Calculations on an O atom (bonded to 1 In, 1 Ga and 1 Zn at 1.92 to 2.04 Å) in amorphous In-Ga-Zn oxide (In:Ga:Zn = 2:1:2) (defect-free, quenched sample 2) with DFT (r2SCAN) (remark: such values missed their lab check; a learned potential made the glass) yield a ¹⁷O NMR quadrupolar coupling parameter C_Q of 2.93 MHz and an EFG asymmetry parameter η of 0.89.
Calculations on an O atom (bonded to 1 Ga and 2 Zn; 3.74 Å from the defect) at interstitial H (charge -1; as H on metal; nearest metals Zn at 1.7 Å, Zn at 1.8 Å, Zn at 3.5 Å, Ga at 3.6 Å and In at 3.7 Å) in low-density a-InGaZnO$_4$ model with ρ = 5.24 g·cm⁻³ with HSE06 on r²SCAN geometries (remark: such values missed their lab check; a learned potential made the glass; usually not the lowest form at this charge; includes a lasting rearrangement of the glass) yield a ¹⁷O NMR quadrupolar coupling parameter C_Q of 4.61 MHz.
With HSE06 on r²SCAN geometries, we obtain for an O atom (bonded to 3 In; to 4 In without the defect; 3.24 Å from the defect) at an O vacancy holding one H (charge -1; as H on metal; the missing O was bonded to 2 In and 1 Ga; nearest metals In at 1.7 Å, In at 1.8 Å, In at 2.1 Å, In at 3.0 Å and In at 3.6 Å) in amorphous In-Ga-Zn-O (In:Ga:Zn = 4:1:1) (remark: such values missed their lab check; a learned potential made the glass; it may ionize in a larger cell; metals trap two of the electrons, and in HSE06 such forms are almost never as stable as charge +1) a ¹⁷O NMR quadrupolar coupling parameter C_Q of 4.68 MHz.
With HSE06 on r²SCAN geometries, we obtain for an O atom (bonded to 3 In and 1 Ga; 2.77 Å from the defect) at an O vacancy holding one H (charge -1; as H on metal; the missing O was bonded to 2 In and 1 Zn; nearest metals In at 1.6 Å, In at 2.1 Å, In at 2.2 Å, Zn at 2.6 Å and Zn at 3.1 Å) in amorphous In-Ga-Zn-O (In:Ga:Zn = 3:1:1) (remark: such values missed their lab check; a learned potential made the glass; it may ionize in a larger cell; metals trap two of the electrons, and in HSE06 such forms are almost never as stable as charge +1) a ¹⁷O NMR quadrupolar coupling parameter C_Q of -2.11 MHz.
Calculations on an O atom (bonded to 3 In; 3.59 Å from the defect) at an O vacancy (charge +2; the missing O was bonded to 3 In and 1 Zn; nearest metals Zn at 2.1 Å, In at 2.2 Å, In at 2.3 Å, In at 2.3 Å and Ga at 3.4 Å) in amorphous In-Ga-Zn-O (In:Ga:Zn = 10:1:1) with LAK on r²SCAN geometries (remark: such values missed their lab check; a learned potential made the glass) yield a ¹⁷O NMR quadrupolar coupling parameter C_Q of 4.47 MHz.
With DFT (r2SCAN), we obtain for an O atom (bonded to 1 In and 2 Ga; 3.90 Å from the defect) at interstitial H (charge +1; as a hydroxyl; nearest metals Ga at 2.4 Å, In at 2.6 Å, In at 2.6 Å, In at 2.9 Å and In at 3.2 Å) in amorphous indium gallium oxide with an atomic In:Ga ratio of 1:1 (remark: such values missed their lab check; a learned potential made the glass) a ¹⁷O NMR quadrupolar coupling parameter C_Q of -4.28 MHz and an EFG asymmetry parameter η of 0.86.
With DFT (r2SCAN), we obtain for an O atom (bonded to 3 In; 3.18 Å from the defect) at an O vacancy holding one H (charge -1; as H on metal; the missing O was bonded to 3 In; nearest metals In at 1.4 Å, In at 1.9 Å, In at 2.3 Å, In at 3.1 Å and In at 3.8 Å) in amorphous In2O3 (remark: such values missed their lab check; a learned potential made the glass; metals trap two of the electrons, and in HSE06 such forms are almost never as stable as charge +1) a ¹⁷O NMR quadrupolar coupling parameter C_Q of 4.50 MHz and an EFG asymmetry parameter η of 0.46.
With HSE06 on r²SCAN geometries, we obtain for an O atom (bonded to 2 In and 2 Zn; 3.65 Å from the defect) at an O vacancy holding one H (charge -1; as H on metal; the missing O was bonded to 4 Zn; nearest metals Zn at 1.3 Å, Zn at 1.7 Å, Zn at 1.7 Å, Zn at 2.8 Å and In at 3.3 Å) in amorphous indium zinc oxide with an atomic In:Zn ratio of 1:3 (remark: such values missed their lab check; a learned potential made the glass; it may ionize in a larger cell; metals trap two of the electrons, and in HSE06 such forms are almost never as stable as charge +1; includes a lasting rearrangement of the glass) a ¹⁷O NMR quadrupolar coupling parameter C_Q of -1.83 MHz.